DFT results

crystal & system & functional & remark & initial-state shift in the 2p binding energy of one aluminum atom caused by the defect centered 1.8 Å away [eV] & initial-state shift in the 3d binding energy of one zirconium atom caused by the defect centered 2.0 Å away [eV] & initial-state shift in the 3d binding energy of one zirconium atom caused by the defect centered 2.2 Å away [eV] & initial-state ΔBE(O 1s) due to the defect (avg. of 2 atoms, lower ΔBE of 2 site types 2.5 Å from defect center) [eV] & mean defect-induced chemical shift of the oxygen 1s binding energy (initial state, 2 atoms, higher-valued of 2 environments at 2.5 Å from the defect centre) [eV] & initial-state shift in the 3d binding energy of one zirconium atom caused by the defect centered 2.6 Å away [eV] \\
\hline
all-amorphous ZrO$_{2}$-on-Al$_{2}$O$_{3}$ stack & O vacancy (charge 0; 0.6 Å into the amorphous ZrO2 from the interface; nearest its centre are Al at 1.8 Å, Zr at 2.0 Å and Zr at 2.2 Å) in a stack & PBEsol on HSE06 geometries & atoms' shifts narrowly missed their lab check; one small model of the interface & 0.00 & -0.30 & -0.27 & 0.10 & 0.24 & -0.12 \\